With transition-state theory on rev-vdW-DF2//r2SCAN+rVV10, we obtain for the reaction H2O(g) → OH* + H* (dissociative adsorption) at the two atoms of one dimer (bare Si and bare Si) on clean Si(001)-2×1 (2.36 nm² cell) (remark: r2SCAN+rVV10 missed its lab check on barriers) a log10 k (s⁻¹) for barrier crossing from the adsorbed state, 1000 °C of 11.8.